With r2SCAN molecular dynamics, we obtain for the recoil ejection of HfF2 from the surface of hydroxylated monoclinic HfO2(-111), with 2.3 terminal OH and 2.3 bridging OH per nm², then modified (OH replaced by F: 3.1 per nm²) (kick along the outward normal to the group HfF2 as a whole with ligands that it shared with its neighbours, which has 5 Hf-O and 1 F-Hf bonds to the surface and whose Hf lies 1.85 Å below the highest atom, 1.31 nm² cell at 0 K, one trajectory after a recoil of 17.37 eV, the departing fragment being the kicked atoms with any ligands that hung on them, less any that have broken away) (remark: may be off, as the trajectory didn't conserve energy well) a magnetic moment within the departing fragment's atomic spheres (at 13.3 fs) of 0.00 μB, a magnetic moment within the departing fragment's atomic spheres (at 28.3 fs) of 0.00 μB, a magnetic moment within the departing fragment's atomic spheres (at 43.3 fs) of 0.00 μB, a magnetic moment within the departing fragment's atomic spheres (at 61.3 fs) of 0.00 μB, a magnetic moment within the departing fragment's atomic spheres (at 85.3 fs) of 0.00 μB and a magnetic moment within the departing fragment's atomic spheres (at 116.8 fs) of 0.00 μB. With r2SCAN molecular dynamics, we obtain for the recoil ejection of Zr from the surface of fluorinated (001) surface of monoclinic ZrO₂ with 7.5 bridging F per nm² (kick along the outward normal to the Zr atom, which has 4 Zr-O and 2 Zr-F bonds to the surface and lies 1.14 Å below the highest atom, 1.07 nm² cell at 0 K, one trajectory after a recoil of 13.94 eV, the departing fragment being the kicked atoms with any ligands that hung on them, less any that have broken away) a magnetic moment within the departing fragment's atomic spheres (at 9.81 fs) of 0.00 μB, a magnetic moment within the departing fragment's atomic spheres (at 21.28 fs) of 0.00 μB, a magnetic moment within the departing fragment's atomic spheres (at 34.53 fs) of 0.00 μB, a magnetic moment within the departing fragment's atomic spheres (at 47.63 fs) of 0.00 μB, a magnetic moment within the departing fragment's atomic spheres (at 68.25 fs) of 0.00 μB and a magnetic moment within the departing fragment's atomic spheres (at 98.56 fs) of 0.00 μB. Calculations on the recoil ejection of Br from the surface of initially adsorbate-free Al(110) slab with Br added at an areal density of 2.2 nm⁻² (kick along the outward normal to the Br atom, which has 1 Br-Al bond to the surface and is outermost, 0.90 nm² cell at 0 K, one trajectory after a recoil of 3.346 eV, the departing fragment being the kicked atoms with any ligands that hung on them, less any that have broken away) with r2SCAN molecular dynamics yield a magnetic moment within the departing fragment's atomic spheres (at 290.59 fs) of 0.00 μB. With r2SCAN molecular dynamics, we obtain for the recoil ejection of Si(OH)2 from the surface of non-crystalline SiO₂ with OH, rearranged, then with added HF at an areal density of 0.7 nm⁻² (Si(OH)₂ launched outward along the surface normal with 16.64 eV, all its atoms at one velocity, 2 Si-O surface bonds, Si 2.52 Å below the highest atom, 1.45 nm² cell at 0 K, single run, the outgoing fragment being the kicked atoms with any ligands still hanging on, minus any that broke away) (remark: a learned potential made the glass) a magnetic moment within the departing fragment's atomic spheres (at 82.78 fs) of 0.00 μB, a magnetic moment within the departing fragment's atomic spheres (at 103.35 fs) of 0.01 μB, a magnetic moment within the departing fragment's atomic spheres (at 130.93 fs) of 0.00 μB and a magnetic moment within the departing fragment's atomic spheres (at 162.43 fs) of 0.00 μB.